Simulation summary

Compound & Space group & Theory & Magnetisation [T] & Spin polarisation at Fermi level [%] \\
\hline
orthorhombic Fe$_2$CoNi$_3$ & Cmmm, #65 & DFT (r2SCAN) & 1.73 & -47 \\
monoclinic NiRh & C2/m, #12 & DFT (r2SCAN) & 0.78 & -37 \\